Simulation summary

interstitial H near the interface of amorphous Al2O3 on ZnO(11-20), 0.8 Å into ZnO from interface 1, charge +1 configuration bonded to 1 O, charge -1 configuration bonded to 2 Zn / TASK (remark: one site in one model; a metastable level in HSE06; the same calculation in HSE06 missed its lab check) / E(0/-1) − EV, with EV of ZnO: 0.23 eV